We ran CHGNet 0.3.0 (machine-learned potential) on TaMn2 in P63/mmc (-1.6% biaxial strain in the (0001) plane) and found that its energy difference ΔE with respect to the unstrained lattice is 2.834 meV per atom and its average of the two in-plane principal stresses (tension taken as positive) is -2.437 GPa.
We ran SevenNet-l3i5 (machine-learned potential) on a 2D slab of MoWSe4 (uniaxial strain εxx = +2.25%, x ∥ shortest lattice vector) and found that its energy difference ΔE with respect to the unstrained lattice is 3.328 meV per atom and its in-plane uniaxial stress (+ tensile, − compressive) is 1.460 N/m.
When NiFeB in Fmmm, no. 69 (-1.5% biaxial strain in (100), no Poisson relaxation) is calculated with MACE-MPA-0 (machine-learned potential), the energy difference ΔE with respect to the unstrained lattice is 7.505 meV per atom and the average of the two in-plane principal stresses (tension taken as positive) is -9.307 GPa.
We ran PET-MAD-S 1.6+D3(BJ) (machine-learned potential) on Zr3HfO8 in Pmm2, no. 25 ((100) in-plane biaxial strain of -0.8%) and found that its energy difference ΔE with respect to the unstrained lattice is 1.383 meV per atom and its average of the two in-plane principal stresses (tension taken as positive) is -2.559 GPa.
We ran EAM (force field) on L10 PdPt ((001) in-plane biaxial strain of -0.5%) and found that its energy difference ΔE with respect to the unstrained lattice is 0.500 meV per atom and its average of the two in-plane principal stresses (tension taken as positive) is -1.079 GPa.
We ran DFT-PBE on Al2AsP in P-4m2, no. 115 (+1.5% [001] uniaxial strain) and found that its energy difference ΔE with respect to the unstrained lattice is 1.210 meV per atom and its σ (uniaxial, tension positive) is 1.186 GPa.
When Ni8PtFe3 in Pmmm, no. 47 ((100) in-plane biaxial strain of +3%) is calculated with DFT-PBEsol (remark: doubtful), the energy difference ΔE with respect to the unstrained lattice is 15.35 meV per atom.
When SiGe in P6_3mc, no. 186 (shear strain of +3% between the [11-20] and [1-100] directions) is calculated with DFT-PBE, the energy difference ΔE with respect to the unstrained lattice is 3.577 meV per atom and the shear stress component is 1.620 GPa.
We ran PET-OMat-S (machine-learned potential) on a 2D slab of WNbS2Se2 (uniaxial strain εxx = -0.5%, x ∥ shortest lattice vector) and found that its energy difference ΔE with respect to the unstrained lattice is 0.156 meV per atom and its in-plane uniaxial stress (+ tensile, − compressive) is -0.381 N/m.
We ran DFT-r2SCAN on TaNb3As2P2 in Pmm2 (-1.2% biaxial strain in the (001) plane) and found that its energy difference ΔE with respect to the unstrained lattice is 5.663 meV per atom and its average of the two in-plane principal stresses (tension taken as positive) is -4.451 GPa.
We ran MACE-MPA-0 (machine-learned potential) on TlSr in Pm-3m, no. 221 ((001) in-plane biaxial strain of +2.4%) and found that its energy difference ΔE with respect to the unstrained lattice is 6.178 meV per atom and its average of the two in-plane principal stresses (tension taken as positive) is 1.169 GPa.
We ran PET-OMat-S (machine-learned potential) on PtIrGe2 in Pmn2_1, no. 31 (+1.6% biaxial strain in (001), no Poisson relaxation) and found that its energy difference ΔE with respect to the unstrained lattice is 9.898 meV per atom and its average of the two in-plane principal stresses (tension taken as positive) is 5.791 GPa.
We ran DFT-r2SCAN on Ge3Si3N8 in P31c, no. 159 ((0001) in-plane biaxial strain of +2%) (remark: doubtful) and found that its energy difference ΔE with respect to the unstrained lattice is 11.87 meV per atom.
We ran DFT-PBEsol on CdPO3 in R3 (+1.2% uniaxial strain along [0001]) and found that its energy difference ΔE with respect to the unstrained lattice is 0.204 meV per atom and its σ (uniaxial, tension positive) is 0.426 GPa.
We ran DFT-PBEsol on Zr3Si3N8 in R-3m, no. 166 (+1.5% [11-20] uniaxial strain) and found that its energy difference ΔE with respect to the unstrained lattice is 1.495 meV per atom and its σ (uniaxial, tension positive) is 2.927 GPa.
We ran non-SCC DFTB (tight binding) on diamond (C) (+1% biaxial strain in (111), no Poisson relaxation) and found that its energy difference ΔE with respect to the unstrained lattice is 4.710 meV per atom and its average of the two in-plane principal stresses (tension taken as positive) is 12.93 GPa.